Computed values

At the PBEsol level, Cl substituting for Al at the RuAl(110)/Ti-terminated TiN(111) coincidence interface (one solute atom per 1.64 nm², matched at 13:21 surface cells, rotated by 11.3°, TiN strained by 1.7% and -1.2%) (remark: not checked against measurements; an idealized interface, with no sites tried inside the TiN) shows a lowest segregation energy, referenced to a substitutional site in bulk RuAl (negative values favour segregation) of -1.46 eV.